a mean-field microkinetic model on rev-vdW-DF2 (worse than guessing on published processes) gives Mo deposition on Mo(111) by thermal ALD (first pulse Mo((CH3)3CN)2(N(CH3)2)2, second pulse NH3) (doses: 10 Pa for 2 s then 100 Pa for 10 s, with 5 s purges) (remark: this model missed its lab check; the model has no sink for the precursor's carbon, so any that stays limits growth; saturation is unsure, as dense layers rebuild the surface; no growth of Mo, with solid MoC favoured; that may be false, as this functional puts deposition too far uphill) a net GPC (Mo, 300 °C) of 0.00 atoms/nm² and a net GPC (Mo, 400 °C) of 0.00 atoms/nm².